Simulation summary

C11b NbSi2, neutral vacancy on the Si sublattice (V_Si), cell size N_atoms = 27 by DFT-LDA → mean radial displacement of the defect's first coordination shell (positive outward) 0.016 angstrom, displacement d_max of the most displaced host atom 0.118 angstrom
cubic B4SbP3 (#215), neutral vacancy on the P sublattice (V_P), cell size N_atoms = 32 by DFT (PBE) → mean radial displacement of the defect's first coordination shell (positive outward) 0.171 angstrom, displacement d_max of the most displaced host atom 0.232 angstrom
LaMnSi (P4/nmm), neutral La vacancy, 24-atom cell by DFT (PBE) → mean radial displacement of the defect's first coordination shell (positive outward) -0.036 angstrom, displacement d_max of the most displaced host atom 0.116 angstrom
CuAu-I Ga0.5Al0.5As, neutral antisite Ga on the As sublattice (Ga_As), cell size N_atoms = 32 by DFT-LDA → mean radial displacement of the defect's first coordination shell (positive outward) 0.007 angstrom, displacement d_max of the most displaced host atom 0.119 angstrom
MgTi2O4 (I41/amd), neutral Mg vacancy, 28-atom cell by r2SCAN meta-GGA → mean radial displacement of the defect's first coordination shell (positive outward) 0.117 angstrom, displacement d_max of the most displaced host atom 0.117 angstrom
cubic Si7C (#215), neutral vacancy on the C sublattice (V_C), cell size N_atoms = 32 by DFT (PBE) → mean radial displacement of the defect's first coordination shell (positive outward) 0.069 angstrom, displacement d_max of the most displaced host atom 0.069 angstrom
rhombohedral ordered KCl0.5Br0.5 (#166), neutral vacancy on the Cl sublattice (V_Cl), cell size N_atoms = 28 by DFT (PBEsol) → mean radial displacement of the defect's first coordination shell (positive outward) 0.049 angstrom, displacement d_max of the most displaced host atom 0.052 angstrom
monoclinic NbYO4 (#4), neutral vacancy on the Nb sublattice (V_Nb), cell size N_atoms = 24 by DFT (PBEsol) → mean radial displacement of the defect's first coordination shell (positive outward) 0.412 angstrom, displacement d_max of the most displaced host atom 1.464 angstrom
AgAl3 (C2/m), neutral Al vacancy (next to 3 Ag and 9 Al), 36-atom cell by DFT (PBE) → mean radial displacement of the defect's first coordination shell (positive outward) -0.047 angstrom, displacement d_max of the most displaced host atom 0.115 angstrom
orthorhombic PtPdSTe (#25), neutral antisite Pd on the Pt sublattice (Pd_Pt), cell size N_atoms = 32 by DFT (PBEsol) → mean radial displacement of the defect's first coordination shell (positive outward) 0.005 angstrom, displacement d_max of the most displaced host atom 0.027 angstrom
rock-salt PbTe (Fm-3m), neutral Te-on-Pb antisite, 32-atom cell by DFT (PBEsol) → mean radial displacement of the defect's first coordination shell (positive outward) -0.006 angstrom, displacement d_max of the most displaced host atom 0.014 angstrom
Li3Ti8O16 (P-4m2), neutral O vacancy (site 2 of 4), 27-atom cell by DFT (PBEsol) → mean radial displacement of the defect's first coordination shell (positive outward) 0.040 angstrom, displacement d_max of the most displaced host atom 0.054 angstrom